Within HSE06 hybrid DFT, the nitrogen-titanium pair (N<sub>i</sub>–Ti<sub>Hf</sub>) in baddeleyite-type HfO<sub>2</sub> (total magnetic moment 0 μB for q = -1 and 1 μB for q = -2, metastable configuration at q = -1) (remark: one charge is never the lowest (negative U); such values missed their lab check) is found to have a reorganization energy in charge state -1, from the optimized geometry of charge state -2 of 0.93 eV, a S<sub>HR</sub> in charge state -1, from the geometry of charge state -2 of 17, an effective phonon energy at charge -1, -1/-2 configuration coordinate of 48 meV, a reorganization energy in charge state -2, from the optimized geometry of charge state -1 of 0.96 eV, a S<sub>HR</sub> in charge state -2, from the geometry of charge state -1 of 18 and an effective phonon energy at charge -2, -1/-2 configuration coordinate of 46 meV.
Within HISS, the hydrogen-carbon pair (H<sub>i</sub>–C<sub>O</sub>) in corundum (Al<sub>2</sub>O<sub>3</sub>) (net magnetization 1 μB (q = 0), 0 μB (q = -1)) (remark: such values missed their lab check) is found to have a reorganization energy in charge state 0, from the optimized geometry of charge state -1 of 1.60 eV, a S<sub>HR</sub> in charge state 0, from the geometry of charge state -1 of 20, an effective phonon energy at charge 0, 0/-1 configuration coordinate of 72 meV, a reorganization energy in charge state -1, from the optimized geometry of charge state 0 of 1.77 eV, a S<sub>HR</sub> in charge state -1, from the geometry of charge state 0 of 22 and an effective phonon energy at charge -1, 0/-1 configuration coordinate of 76 meV.